{"formula": "Zn4Cd2PtPdSc4", "sg": "#8", "xc": "PBE", "remark": "doubtful: it includes the strain energy of another functional's geometry", "energy of mixing from Sc2PtCdZn2 and Sc2PdCdZn2 in the Amm2 structure [meV/atom]": 0.390}